Within r²SCAN with the coupling to phonons, MgLiNa2B6C6 in Cm is found to have a linear specific heat coefficient at the r2SCAN level of 15.20 mJ/(mol K²).
Within DFT (r2SCAN), NaMo3O8 in Amm2 is found to have a mass per unit volume of 4.89 g/cm³, an E_compound − E_competing phases of 55 meV per atom, a crystal binding energy relative to isolated atoms of 5.49 eV/atom and a Fermi-level density of states of 0.24 per eV per atom.
MoBe3N4 in Pmn2_1 was studied in hybrid DFT (HSE06), where its computed Eg equals 3.6 eV.
Within DFT (r2SCAN), PdMgLa2 in P4/mmm is found to have a formation energy per atom of -0.4 eV/atom.
VBaO3 in C222_1 was studied in r²SCAN+U, where its G equals 65 GPa and its elastic modulus (E) equals 166 GPa.
IrCoLa2B2 in P2_1 was studied in phonons alone in r²SCAN, at 300 K, where its mean free path of conduction electrons at 300 K with the r2SCAN meta-GGA equals 5.7 nm.
The (10-11) facet of Mg3Si2Te6 in R-3 was studied in r²SCAN+rVV10, where its surface formation energy equals 0.5 J/m^2.
Within DFT (r2SCAN), the (20-1) surface of Li2ScZr4Se8 in C2/m is found to have a surface formation energy of 0.5 J/m^2.
The (110) facet of RhGa2Fe2LiO8 in P4_32_12 was studied in r²SCAN+U, where its valence band maximum below the vacuum level equals 5.8 eV.
SnPbO4 in P2_12_12 was studied in hybrid DFT (HSE06), where its computed Eg^dir equals 1.55 eV and its mass per unit volume equals 8.55 g/cm³.
Within DFT (r2SCAN), the (221) facet of NbCa4Li3Si4 in P-43m is found to have a surface formation energy of 0.7 J/m^2.
CaSr3B8O16 in Pba2 was studied in DFT (r2SCAN), where its total (electronic + ionic) dielectric constant equals 7.
Within DFT-PBEsol, La4In3 in R-3 is found to have a formation energy per atom of -0.5 eV/atom.
Within strained cells' stresses (r²SCAN), AgZn2BO4 in I-42m is found to have an AMSET input longitudinal modulus of 230 GPa.
CuNi3P8 in C2/m was studied in DFT (r2SCAN), where its volume per atom equals 14 Å^3/atom.
Within Meep, on r²SCAN, Y8P3S4 in C2/m is found to have a wire grid polarizer contrast ratio at 365 nm of 14.1 dB and a transmission of the wire grid at 365 nm of 69 %.
Within DFT (r2SCAN), TlLiNaSb in P4/nmm is found to have a net magnetization of 0.0 μB/atom.
Ga2CdHg3Mg2Cu2Te10 in C2 was studied in r²SCAN+rVV10, where its mass per unit volume equals 6.14 g/cm³, its E_compound − E_competing phases equals 28 meV per atom and its crystal binding energy relative to isolated atoms equals 2.73 eV/atom.
Within DFT (r2SCAN), B6TeO12 in R-3 is found to have a volume per atom of 12 Å^3/atom.
YZr2N3 in P-3m1 (spin-orbit: if heavy) was studied in r²SCAN with the coupling to phonons, where its γ (r2SCAN, with SOC correction if any) equals 5.89 mJ/(mol K²).
Within HSE06+D3, InZnCsAs2 in C2/m is found to have a volume per atom of 27 Å^3/atom.
SbBO3 in R-3c was studied in DFT (r2SCAN), where its G equals 46 GPa and its elastic modulus (E) equals 123 GPa.
Nb4InO6 in P4/mmm was studied in DFT (r2SCAN), where its bulk elastic modulus equals 197 GPa.
ZnSb3O8 in Immm was studied in DFT (r2SCAN), where its difference in %R between polarizations (λ = 633 nm) equals 4 points, its average interband ε2 from 800 to 2500 nm equals 0.5, its volume-normalized absorption cross-section of a small spherical particle in water, averaged over λ = 700–1350 nm equals 29.0 μm² per μm³ and its volume-normalized absorption cross-section of a small spherical particle in water, averaged over λ = 400–700 nm equals 3.4 μm² per μm³.